crystal  space group  system  functional  remark  result
cubic ordered Hf$_{0.5}$Zr$_{0.5}$V$_{2}$  F$\bar{4}$3m, #216  neutral antisite Zr on the vanadium sublattice, cell size N$_{atoms}$ = 24  DFT-r2SCAN  -  avg. 1NN radial relaxation around the defect (+ outward, − inward) 0.175 Å; maximum host-atom displacement Δr$_{max}$ 0.193 Å
monoclinic Au$_{4}$CaNb$_{11}$  Cc, #9  well-separated dopants  OFR2  -  electronic density of states near the Fermi level (within about 0.4 eV) 1.009 states/eV per atom
hexagonal Al$_{5}$Cu  P$\bar{6}$m2, #187  neutral Al monovacancy (site 3 of 3), 24-atom supercell, Cu-rich conditions  GAM  -  defect formation enthalpy ΔH$_{f}$ 1.98 eV
tetragonal Al$_{3}$HfZr$_{12}$  P4/mmm, #123  neutral Zr monovacancy (site 1 of 5), cell size N$_{atoms}$ = 32  DFT-PBEsol  -  electronic density of states near the Fermi level (within about 0.4 eV) 1.049 states/eV per atom
orthorhombic AgCu$_{5}$(010)  Cmmm, #65  thickness t = 5.5 Å  DFT-HSE06  -  electronic density of states near the Fermi level (within about 0.2 eV) 0.266 states/eV per atom
SrPtAgGa2  P4/nmm  (100) surface, 6.6 Å film  DFT-r2SCAN  -  theoretical E$_{g}$ 0.00 eV
orthorhombic Ag$_{2}$BiSbSe$_{4}$  Imma, #74  -  PET-MAD-S 1.6 (machine-learned potential)  -  lowest zone-centre optic mode frequency (negative when imaginary) 31.33 cm^-1
trigonal Co$_{2}$Fe$_{3}$Pt  P$\bar{3}$m1, #164  -  EAM (force field)  -  shear modulus (VRH average) 80.38 GPa; polycrystalline Young's modulus (Hill) 215.8 GPa; elastic constant C$_{11}$ 377.1 GPa; elastic constant C$_{12}$ 170.7 GPa; elastic constant C$_{13}$ 139.5 GPa; elastic constant C$_{33}$ 404.5 GPa
orthorhombic La$_{2}$OS$_{2}$  Ibam, #72  substitutional F on the O site, 1 out of 6  DFT-HSE06  -  theoretical largest gap near E$_{F}$ 1.811 eV; theoretical energy of the lowest unoccupied state relative to the highest occupied state 0.000 eV
trigonal C$_{2}$HfS$_{2}$Zr$_{3}$  P3m1, #156  substitutional Se on the S site (next to 3 Hf and 3 Zr), 1 out of 8  BEEF-vdW  -  substitution energy E$_{sub}$ 0.89 eV
Zn4SSeTe2  Pmm2, no. 25  neutral sulfur monovacancy (VS), supercell of 32 atoms  DFT-HSE06  -  avg. 1NN radial relaxation around the defect (+ outward, − inward) 0.005 Å; maximum host-atom displacement Δr$_{max}$ 0.728 Å
hexagonal BaPtZn  P6$_{3}$/mmc, #194  -  PET-OMat-S (machine-learned potential)  -  volume per atom 26.9 Å³ per atom
cubic Fe$_{4}$RhTa  F$\bar{4}$3m, #216  substitutional Ni on the Fe site, 1 out of 16  PET-OMat-S (machine-learned potential)  -  substitution energy E$_{sub}$ -0.01 eV
monoclinic ordered Si$_{0.5}$Ge$_{0.3}$Sn$_{0.2}$  Cm, #8  -  GFN1-xTB (tight binding)  -  volume per atom 24.2 Å³ per atom
trigonal Bi$_{2}$RuZr$_{6}$  P31m, #157  neutral antisite Ru on the Bi sublattice, 27-atom supercell, referenced to the pure elements  DFT-PBEsol  -  defect formation enthalpy ΔH$_{f}$ 1.45 eV
Hf2ZrV2Se10  C2/m  -  r²SCAN+rVV10  doubtful: it includes the strain energy of another functional's geometry  heat of formation -1.23 eV per atom